{"formula": "the reaction CH* + O* → OH* + C* on Pt(111)", "xc": "harmonic transition-state theory on optB88-vdW//rev-vdW-DF2", "remark": "the same calculation in rev-vdW-DF2 missed its lab check on barriers", "log10 k_fwd (s⁻¹ per site, unit coverages) at 200 °C": -7.1, "log10 k_fwd (s⁻¹ per site, unit coverages) at 300 °C": -3.5, "log10 k_fwd (s⁻¹ per site, unit coverages) at 400 °C": -1.0, "common logarithm of the rate constant of the back reaction in s⁻¹ per site, at 300 °C and unit coverages": 0.7}
{"formula": "Si vacancy near the SiO2/Si(110) interface", "case": "1.0 Å into the Si from interface 1, at a site bonded to 1 O + 3 Si", "xc": "HISS", "remark": "one site in one model; includes a wider rearrangement of the stack; the same calculation in HSE06 missed its lab check", "effective correlation energy U (negative for negative-U behavior), charge state 0 [eV]": 0.90, "effective correlation energy U (negative for negative-U behavior), charge state -1 [eV]": 0.64}
{"formula": "gas-phase reaction WBr4 + SiH4 → WHBr3 + SiH3Br", "xc": "transition-state theory on PBE0-D3(BJ)", "remark": "not checked against measurements; oxidative addition wasn't searched", "log10 of the pseudo-first-order rate coefficient (s⁻¹) at 200 °C under 100 Pa of the co-reactant": -3.8, "log10 of the pseudo-first-order rate coefficient (s⁻¹) at 300 °C under 100 Pa of the co-reactant": -2.5, "log10 of the pseudo-first-order rate coefficient (s⁻¹) at 400 °C under 100 Pa of the co-reactant": -1.6}
{"formula": "reduced-density amorphous InGaZnO4 (ρ = 5.24 g cm⁻³)", "case": "metal with a share of the trapped electrons at an O vacancy (charge 0)", "xc": "r2SCAN", "remark": "such values missed their lab check, which had only other elements; a learned potential made the glass; some sites include a lasting rearrangement of the glass", "average absolute ¹¹⁵In quadrupole coupling constant C_Q over 19 sites occupied by In [MHz]": 329, "min. absolute ¹¹⁵In QCC (C_Q, 19 In sites) [MHz]": 183, "maximum magnitude of the ¹¹⁵In quadrupolar coupling constant C_Q over 19 In sites [MHz]": 515, "site-to-site variation in the absolute ¹¹⁵In quadrupole coupling constant C_Q (1σ, 19 indium sites) [MHz]": 82, "mean magnitude of the ¹¹⁵In quadrupolar coupling constant C_Q over the 9 sites coordinated by 3 O [MHz]": 360, "mean magnitude of the ¹¹⁵In quadrupolar coupling constant C_Q over the 9 sites coordinated by 4 O [MHz]": 278}
{"formula": "vacant O site near the boundary between non-crystalline SiO2 and non-crystalline InGaZnO4 (model 2)", "case": "5.7 Å into the amorphous SiO2 from interface 1, at a site bonded to 2 Si", "xc": "r2SCAN", "remark": "one site in one model; one charge is only metastable; the same calculation in HSE06 missed its lab check", "trap energy E_T − E_V for the +2/+1 transition, with respect to the a-InGaZnO4 valence band [eV]": 1.90, "trap energy E_T − E_V for the +1/0 transition, with respect to the a-InGaZnO4 valence band [eV]": -0.34}
{"formula": "gaseous SnF2I", "case": "name: difluoroiodotin", "xc": "ωB97X-D3(BJ)", "Sn–F distance (center to ligand) [Å]": 1.917, "interatomic distance d(Sn-I) [Å]": 2.647, "θ_F-Sn-F [degrees]": 101, "F–Sn–I angle [degrees]": 109}
{"formula": "hydrogenated amorphous silicon carbonitride (SiCN:H) with 39% H (modelled as Si36N22C28H54)", "case": "one NO molecule, at one cell's bottleneck, centred 1.95 Å from the nearest atom of the undisturbed glass, closest contact N to H 2.12 Å", "xc": "r2SCAN+rVV10", "remark": "the glass is a bond-switching model; the search can miss sites where the gas takes an electron or reacts", "hop length d over the migration barrier [Å]": 3.6, "maximum net displacement of a glass atom in the jump over the barrier [Å]": 0.6, "energy barrier for that single jump from its higher-energy side at coarser settings [eV]": 0.23, "activation energy for that single hop out of the deeper well (coarser computational settings) [eV]": 0.37}
{"formula": "Cu(111) with an adatom", "case": "reaction CuCl(CNCH3)* → CuCl(CNCH3)(g) at the added Cu atom (originally bonded to 3 Cu), 1.37 nm² cell", "xc": "RPBE//r2SCAN+rVV10", "remark": "not checked against measurements", "E_des of the etch product [eV]": 0.28}
{"formula": "Ga migration along the Σ5 (210)[001] symmetric tilt grain boundary in fcc Al", "xc": "r2SCAN", "remark": "this method missed its lab check", "activation energy for migration of the Ga–vacancy pair on Al sites along [001] [eV]": 0.47, "activation energy for migration of the Ga–vacancy pair on Al sites along [1-20] [eV]": 0.53, "Ga interstitial(cy) migration barrier along [001] [eV]": 0.50}
{"formula": "HfO2", "sg": "Pca21", "case": "interstitial H next to interstitial H, charge 0, C1 symmetry", "xc": "RPBE at r2SCAN's lattice", "H–H bond length at the defect [Å]": 0.749}
{"formula": "amorphous multicomponent oxide with In, Ga and Zn cations in a mole ratio of 3:1:2", "case": "O atom (bonded to 3 In and 1 Zn; 2.76 Å from the defect) at interstitial H (charge -1; as H on metal; nearest metals In at 1.7 Å, Ga at 1.9 Å, Zn at 2.9 Å, Ga at 3.0 Å and Ga at 3.2 Å)", "xc": "HSE06 on r2SCAN geometries", "remark": "such values missed their lab check; a learned potential made the glass; usually not the lowest form at this charge", "NQCC C_Q for ¹⁷O [MHz]": 4.27}
{"formula": "reaction Ru(cod)(CO)3* + O* → Ru(CO)3* + cyclo[CH(O)CH2CH2CHCHCH2CH2CH]* on Ru(0001)", "case": "cod: 1,5-cyclooctadiene", "xc": "harmonic transition-state theory on rev-vdW-DF2", "remark": "this method missed its lab check on barriers; the barrier may be too low, as DFT didn't follow the whole path; a much lower path may exist; only an estimate, as no saddle converged", "common logarithm of the rate constant of the back reaction in s⁻¹ per site, at 300 °C and unit coverages": -14.6}
{"formula": "gaseous TaF", "case": "name: tantalum monofluoride", "xc": "B2GP-PLYP-D3(BJ)//ωB97X-D3(BJ)", "remark": "the singlet is spin-contaminated, so the true gap is probably about twice this; spin-contaminated", "triplet-to-singlet electronic energy change [eV]": 0.30}
{"formula": "adsorbed CH2NCH2 on Al/Co-terminated CoAl(110)", "xc": "rev-vdW-DF2", "remark": "this method missed its lab check", "E_form (ref. CH4(g), NH3(g), H2(g)) [eV]": 1.78}
{"formula": "polar o-ZrO2 with 6.25% of the cations replaced by Gd and 1.56% of the O sites left vacant as compensation", "case": "clamped to the polar phase's (111) plane at -2% biaxial strain, in its own lowest orientation, one quasi-random Zr30Gd2O63 cell", "xc": "r2SCAN+rVV10", "remark": "not checked against measurements; the best-oriented polar phase is strongly distorted", "minimum pseudocubic lattice parameter [Å]": 5.086, "middle pseudocubic lattice parameter [Å]": 5.133, "longest pseudocubic lattice parameter [Å]": 5.192}
{"formula": "NiAl(110) bearing 1.1 Cl per nm² on the terrace", "case": "etch step *Ni + *Cl → NiCl(g) (the Ni is an adatom, and takes Cl from the terrace), 0.92 nm² cell", "xc": "r2SCAN+rVV10", "remark": "not checked against measurements; another form of the site takes a further ligand with no barrier", "energy barrier [eV]": 0.06, "barrier for the reverse step, starting from the adsorbed products [eV]": 0.49}
{"formula": "normal-density SiO2 continuous random network generated by bond switching", "case": "reaction Si-O + NH3 → Si-NH2 + H-O of one molecule with one Si-O bond, at one 1.62 Å bond picked as typical, with the attacked Si bonded to 4 O, and the leaving O to 2 Si at an angle of 157° to the bond", "xc": "PBE0-D3(BJ) on r2SCAN+rVV10 geometries", "remark": "not checked against measurements; the glass is a bond-switching model", "pre-reactive complex energy relative to the separated reactants (free molecule and empty glass) [eV]": -0.20}
{"formula": "polar orthorhombic (Pca21) Hf0.5Zr0.5O2 with Fe on 12.5% of the cation sites and compensating vacancies on 3.12% of the O sites", "case": "stress-free, one quasi-random Hf14Zr14Fe4O62 cell", "xc": "r2SCAN+rVV10", "density [g/cc]": 7.775, "effective polar optical phonon frequency [cm-1]": 290}
{"formula": "gas-phase reaction ZnEt2(NMe3) → ZnEt2 + NMe3", "xc": "PBE0-D3(BJ)", "remark": "not checked against measurements", "bond dissociation enthalpy (BDE) at 298 K [kJ mol⁻¹]": 38.6, "entropy of reaction, ΔS_rxn (T = 298 K, P = 1 bar) [J/(mol K)]": 160}
{"formula": "Hf in place of Nb at the 180° domain wall on (11-20) in R3c LiNbO3", "case": "the Y wall, charge -1, defect at (0, 0, 0) of the non-polar parent's rhombohedral cell, one defect per 82 Å² of wall", "xc": "r2SCAN+rVV10", "remark": "not checked against measurements", "ΔE‡ for motion of the undefected domain wall, same area of wall [eV]": 0.212}
{"formula": "benzaldehyde adsorbed on β-Si3N4(0001) with 6.0 F and 6.0 NH per nm²", "case": "coverage 0.67 per nm², intact", "xc": "r2SCAN+rVV10", "shortest N-H···O hydrogen bond length, from surface H to acceptor O [Å]": 2.11, "maximum change in C–C bond length upon adsorption [Å]": -0.012}
{"formula": "the Ni adatom on Al-terminated D513 Ni2Al3(0001)", "case": "ideal cut, lowest-energy termination", "xc": "RPBE + transition-state theory with r2SCAN vibrations", "remark": "the same calculation in r2SCAN missed its lab check on pure metals' adatoms; this ideal face wouldn't be stable in equilibrium", "log10 of the defect diffusion coefficient in cm²/s at 300 °C": -13.9, "log10(δD_s / cm³ s⁻¹) at 100 °C, stoichiometric crystal": -35.8, "log10(δD_s / cm³ s⁻¹) at 300 °C, stoichiometric crystal": -26.7, "log10(δD_s / cm³ s⁻¹) at 400 °C, stoichiometric crystal": -24.1}
{"formula": "reaction cyclo[CH2CH2CH2CHCH]* → cyclo[CH2CH2CHCHCH]* + H* on Mo/Si-terminated tetragonal MoSi2(110)", "xc": "harmonic transition-state theory on optB88-vdW//rev-vdW-DF2", "remark": "the same calculation in rev-vdW-DF2 missed its lab check on barriers", "decadic logarithm of the forward rate coefficient in s⁻¹ at 200 °C": 6.7, "decadic logarithm of the forward rate coefficient in s⁻¹ at 300 °C": 7.8, "decadic logarithm of the forward rate coefficient in s⁻¹ at 400 °C": 8.6, "common logarithm of the rate constant of the back reaction in s⁻¹ per site, at 300 °C and unit coverages": 8.0, "log10 of the reactive uptake coefficient per gas-surface collision at T = 300 °C": -0.8}
{"formula": "HfO2 (Pca2₁) doped with Ti at 6.25% of the cation sublattice", "case": "stress-free, one quasi-random Hf30Ti2O64 cell, uniform polarization reversal through the tetragonal structure", "xc": "r2SCAN", "remark": "the same calculation in r2SCAN+rVV10 missed its lab check; real films switch at far lower fields", "theoretical intrinsic coercivity from the steepest slope of the polarization-reversal path, forward [MV/cm]": 13.7, "intrinsic coercive field from the maximum slope of the switching path, backward [MV/cm]": 19.8}
{"formula": "reaction Rh(acac)(CO)2* → Rh(acac)(CO)* + CO* on Rh(211)", "case": "acac: acetylacetonate", "xc": "RPBE//rev-vdW-DF2", "remark": "this method puts whole depositions too far uphill", "reaction energy at infinite separation of the adsorbed species [eV]": -0.38}
{"formula": "PH3 adsorbed on H-terminated Si(111), with one H on each top Si atom", "case": "coverage 0.87 per nm², intact", "xc": "ωB97M-V//r2SCAN+rVV10", "remark": "not checked against measurements", "energy of adsorption, negative when adsorption is favorable [eV]": -0.16}
{"formula": "gaseous RhCp(CO)2", "xc": "PBE0-D3(BJ)", "closest Rh-C separation between the central atom and its ligands [Å]": 1.846, "d_max(Rh-C), center to ligand [Å]": 2.288, "IAO net atomic charge on the central rhodium atom [e]": 0.55, "central-atom Rh charge from Bader charge analysis [e]": 0.47}
{"formula": "glassy CaMgSi2O6", "case": "reaction Mg-O + H2O → Mg-OH + H-O of one molecule with one Mg-O bond, at one 2.01 Å bond picked as typical, with the attacked Mg bonded to 6 O, and the leaving O to 1 Si, 2 Mg and 1 Ca at angles of 100°, 110° and 126° to the bond", "xc": "r2SCAN on r2SCAN+rVV10 geometries", "remark": "not checked against measurements; a learned potential made the glass; other bonds change too; the search is unsure in glasses with a metal", "pre-reactive complex energy relative to the separated reactants (free molecule and empty glass) [eV]": 0.22}
{"formula": "HfCl4 precursor or reactant on an unpassivated α-Al2O3(1-102) surface", "case": "coverage 0.82 per nm², intact", "xc": "r2SCAN+rVV10", "deformation energy of the surface [eV]": 1.81, "molecular deformation energy on adsorption [eV]": 2.38, "interaction energy between the deformed adsorbate and the deformed surface [eV]": -7.82, "dispersion component of the adsorption energy from the nonlocal correlation functional [eV]": -0.62, "ZPE change on adsorption [eV]": 0.05, "maximum harmonic frequency of the adsorbate [cm-1]": 395}
{"formula": "O-vacancy defect in a-In-Ga-Zn-O of metal composition In:Ga:Zn = 2:3:1 (atomic)", "case": "174-atom sample no. 5, Fermi level at the conduction band minimum, against ½O2", "xc": "HSE06", "remark": "a learned potential made the glass; not checked against measurements", "min. E_f over sites (charge state +2) [eV]": 2.09, "min. E_f over sites (charge state 0) [eV]": 2.71}
{"formula": "Si dangling-bond defect of the Si_2O≡Si type near the interface of Al2O3 on Si(001)", "case": "0.6 Å into the Si from interface 2, the lower (001) face of Si against Al2O3", "xc": "HSE06", "remark": "one site in one model; this method failed its lab check", "(+1/0) charge transition level above the Si VBM [eV]": 0.31, "CTL (+1/0) depth below the Si CBM [eV]": 0.82, "trap energy E_T − E_V for the +1/0 transition, with respect to the a-Al2O3 valence band [eV]": 3.73, "E_CBM(a-Al2O3) − ε(+1/0) [eV]": 1.71, "(0/-1) charge transition level above the Si VBM [eV]": 0.51, "CTL (0/-1) depth below the Si CBM [eV]": 0.62}
{"formula": "gas-phase dissociation CH2CHO⁺ (rearranged) → CH2=C=O⁺ + H", "case": "parent molecule: vinoxy radical", "xc": "ωB97M-V//ωB97X-D3(BJ)", "remark": "not checked against measurements", "reaction energy for dissociation at 0 K [eV]": 1.99}